First-principles data

| crystal | space group | theory | result |
|---|---|---|---|
| MgRh2Sn2 | P4/mbm | r2SCAN | nearest neighbours (Rh–Sn) 2.69 Å; nearest neighbours (Mg–Rh) 2.77 Å |
| monoclinic Li3Cr2TiSe6 | #12 | HSE06 | computed band gap 1.46 eV |
| MnCo3Si4 | R3 | HSE06 | computed gap of one spin 1.91 eV |
| MgCu3 | I4/mmm | r2SCAN | field gradient Vzz (Mg) 0.18 ×10²¹ V/m²; field gradient's asymmetry (Mg) 0.00; quadrupole coupling size (Mg) 0.860 MHz; highest NQR line (Mg) 0.258 MHz |
| monoclinic Ce5Ge3C | #6 | r2SCAN | field gradient Vzz (C) -0.44 ×10²¹ V/m²; field gradient's asymmetry (C) 0.21 |
| MoCrNi2 | P4/mmm | r2SCAN | nearest neighbours (Mo–Cr) 2.54 Å; nearest neighbours (Ni–Ni) 2.54 Å |
| tetragonal La2YAlC | #123 | r2SCAN | states at the Fermi level 0.42 per eV per atom |
| Sc6Sn2Si | P-62m | r2SCAN | mean interband ε2 from 800 to 2500 nm 19 |
| orthorhombic YRhIr | #74 | r2SCAN | field gradient Vzz (Y) -0.61 ×10²¹ V/m²; field gradient's asymmetry (Y) 0.93; field gradient Vzz (Rh) -7.71 ×10²¹ V/m²; field gradient's asymmetry (Rh) 0.06 |
| monoclinic K2Pd(CO3)2 | #12 | r2SCAN | electron density of states mass 4.3 m_e; effective density of conduction states at 300 K 2.2e+20 per cm³; distance to the next conduction band 3.98 eV; hole mass 4.5 m_e; hole density of states mass 13 m_e; effective density of valence states at 300 K 1.1e+21 per cm³ |
| monoclinic MnSiB | #11 | r2SCAN | absorption of a small sphere in water (400 to 700 nm) 7.5 μm²/μm³; absorption of a small sphere in water (700 to 1350 nm) 2.9 μm²/μm³ |
| CeBeH5 | Imm2 | r2SCAN | volume 8.2 Å³/atom |
| monoclinic Ag7S2F2 | #12 | r2SCAN | reflectance (450 nm) 30 %; reflectance (550 nm) 28 %; reflectance (633 nm) 23 %; reflectance (650 nm) 23 % |
| monoclinic Cu2Si | #12 | r2SCAN | width of hyperbolic range 0.00 eV; mean interband ε2 from 800 to 2500 nm 38 |
| monoclinic CaNi2Sb2 | #12 | r2SCAN | formation energy -0.53 eV/atom |
| Rb3NaZn2H8 | P-3m1 | r2SCAN | nearest neighbours (Zn–H) 1.61 Å; nearest neighbours (Na–H) 2.33 Å; nearest neighbours (Rb–H) 2.78 Å |
| triclinic Na2CuSi4O10 | #2 | r²SCAN+U | electrons per atom (filled shells, Cu 3d) 9.2; band centre from the valence band top (filled shells, Cu 3d) -2.80 eV; electrons per atom (filled shells, Si 3p) 0.9; band centre from the valence band top (filled shells, Si 3p) -5.21 eV; electrons per atom (filled shells, O 2p) 5.2; band centre from the valence band top (filled shells, O 2p) -3.30 eV |
| tetragonal GaAlTeO6 | #102 | r2SCAN | mean Bader basin volume (Ga) 6.8 Å³; mean Bader basin volume (Al) 3.2 Å³; mean Bader basin volume (Te) 8.3 Å³; mean Bader basin volume (O) 11.9 Å³ |
| Gd2RuB6 | Pbam | r2SCAN | mean Bader basin volume (Gd) 14.2 Å³; mean Bader basin volume (Ru) 14.8 Å³; mean Bader basin volume (B) 9.2 Å³ |
| orthorhombic C8H20N2O2Sn | #41 | HSE06 | computed least direct gap 4.88 eV; computed band gap with spin-orbit coupling 4.60 eV; computed least direct gap with spin-orbit coupling 4.87 eV |
| orthorhombic LaPd5Si2 | #71 | r2SCAN | mean Bader charge (La) 1.63 e; mean Bader charge (Pd) -0.56 e; mean Bader charge (Si) 0.59 e |
| tetragonal KTcP | #129 | r²SCAN+rVV10 | volume 26.8 Å³/atom |
| monoclinic EuGa2O(BO3)2 | #5 | r2SCAN | net magnetic moment 0.58 μB/atom |
| cubic BaAg4Sn | #216 | r2SCAN | volume 22.7 Å³/atom |
| monoclinic Sc3IrC4 | #12 | r2SCAN | interband ε2 (0.5 eV) 9.1; interband ε2 (0.75 eV) 17; interband ε2 (1 eV) 21; interband ε2 (1.25 eV) 18; interband ε2 (1.5 eV) 16; interband ε2 (2 eV) 12 |
| tetragonal Ca2PtAu3Ga4 | #115 | r2SCAN | interband ε2 (3 eV) 5.3; interband ε2 (5 eV) 5.9 |
| Mg8Cu | I4/mmm | r2SCAN | mean Bader basin volume (Mg) 18.1 Å³; mean Bader basin volume (Cu) 40.1 Å³ |
| triclinic RbCu2OsCl8 | #2 | r²SCAN+U+rVV10 | states at Fermi level with spin-orbit coupling 0.17 per eV per atom |
| orthorhombic Rb2LiGeI5 | #36 | r²SCAN+rVV10 | field gradient Vzz (Li) 0.089 ×10²¹ V/m²; field gradient's asymmetry (Li) 0.37; quadrupole coupling size (Li) 0.086 MHz; highest NQR line (Li) 0.044 MHz; field gradient Vzz (Ge) -4.26 ×10²¹ V/m²; field gradient's asymmetry (Ge) 0.14 |
| tetragonal Cs5AuI4 | #87 | r²SCAN+rVV10 | distance to the next valence band 0.51 eV |
| cubic Ba4Cu3ScO9 | #223 | r2SCAN | mean Bader basin volume (Ba) 22.4 Å³; mean Bader basin volume (Cu) 12.5 Å³; mean Bader basin volume (Sc) 8.3 Å³; mean Bader basin volume (O) 12.8 Å³ |
| tetragonal BaAg3Si | #107 | r2SCAN | absorption of a small sphere in water (400 to 700 nm) 20 μm²/μm³; absorption of a small sphere in water (700 to 1350 nm) 6.3 μm²/μm³ |